Calculated properties

At the PBEsol level, a neutral Co-on-Al antisite (next to 6 Al and 8 Cu) in CoCu2Al3 (P4/mmm) (24-atom cell) shows a density of electronic states g(E) within roughly 0.4 eV on either side of the Fermi level of 0.429 states/eV per atom and a spin polarization P close to the Fermi level of -14.35 %.

At the PBE level, MoN(101) (I4/mmm, #139) (8.3-Å-thick slab) shows an E_vac − EF of 4.37 eV. Experiment gives MoN (phase not stated) a work function of 5.33 eV (capacitor top electrode material).

At the r²SCAN level, Ge2Si(11-20) (P3m1, #156) (film thickness: 7.9 Å, termination: H) shows an ionization potential of 4.68 eV.

According to WC, PtSn4(001) (Ccce, #68) (12.7-Å-thick slab) has a density of electronic states g(E) within roughly 0.2 eV on either side of the Fermi level of 0.459 states/eV per atom.

At the RPBE level, AuCoGeSi(100) (Pmn21, #31) (3.6-Å-thick slab) (remark: doubtful: it includes the strain energy of another functional's geometry) shows a surface energy of 0.91 J/m².

At the HSE06@PBE level, ordered In0.5Al0.5Sb(11-20) (R3m, #160) (4.5-Å-thick slab) shows a theoretical direct band gap of 1.895 eV.

According to HSE03, a sheet of Hf2Sn2Se3S5 (Cm) (2 layers) has a theoretical electronic band gap of 0.28 eV.

According to SevenNet-0+D3(BJ) (machine-learned potential), thortveitite-type As2Mg2O7 has an E_form of -1.94 eV atom⁻¹.

According to HSE06, Ga(S)^{×} in a sheet of GaS (36-atom supercell) (remark: doubtful) has a M_tot per cell of 1 μB.

According to PET-OMat-S (machine-learned potential), the (010) surface of AgAl3 (R-3m) (4.3 Å film) has a surface energy of 0.89 J/m².

According to LDA, MgS3Zn2(010) (Cm, #8) (11.5-Å-thick slab) has a surface energy of 0.67 J/m².

At the LDA level, a sheet of HfSn4S10 (C2/m) (1 layer) (remark: doubtful: the k-mesh, or the interpolation on it, may be too coarse) shows an ionization potential of 6.83 eV.

At the PBE level, hcp Ir(11-20) (P63/mmc, #194) (4.1-Å-thick slab) shows an E_vac − EF of 5.04 eV. When Ir (phase not stated) is measured, the work function is 5.4 eV (zero-temperature intercept of linear fit in T).

According to PBEsol+D3(BJ), a neutral Si-on-Ge antisite in GeSiO4 (P21) (24-atom cell, from the pure elements) (remark: doubtful: it includes the strain energy of another functional's geometry) has a formation enthalpy of -3.54 eV.

According to r²SCAN, Ni5Zr (F-43m, #216) (remark: doubtful) has a density of electronic states g(E) within roughly 0.4 eV on either side of the Fermi level of 0.973 states/eV per atom.

At the HSE03 level, a sheet of InGaTe2 (P63mc) (3 layers) shows a theoretical direct band gap of 1.211 eV.

According to PBE, V(H)^{×} in F3H6P3Y2 (P321, #150) (42-atom supercell) has a M_tot per cell of 1 μB.

At the PBEsol level, Pt2GeSi (P21) shows a density of electronic states g(E) within roughly 0.2 eV on either side of the Fermi level of 0.311 states/eV per atom.

At the PBEsol level, Al3As3Ga2InP3 (Cm, #8) (remark: doubtful) shows an εs of 12.7.

According to PBEsol, Mg2TiSn3O10 (Cm) (remark: doubtful: it includes the strain energy of another functional's geometry) has a mixing energy relative to MgTi2O5 and MgSn2O5 in the Cmcm structure of 20.29 meV atom⁻¹.

At the LDA level, Mn6Ni16Ge7 (Fm-3m) shows a density of electronic states g(E) within roughly 0.4 eV on either side of the Fermi level of 0.670 states/eV per atom and a largest atomic spin magnetic moment of 3.437 μB.

According to vdW-DF2, Si4TiW(110) (F222, #22) (8.1-Å-thick slab) has a density of electronic states g(E) within roughly 0.2 eV on either side of the Fermi level of 0.508 states/eV per atom.

At the r²SCAN level, ordered LiMg0.75Cd0.25 (R-3m, #166) shows a density of electronic states g(E) within roughly 0.4 eV on either side of the Fermi level of 0.339 states/eV per atom.

According to r²SCAN, BiPd (P63/mmc) has a density of electronic states g(E) within roughly 0.4 eV on either side of the Fermi level of 0.456 states/eV per atom.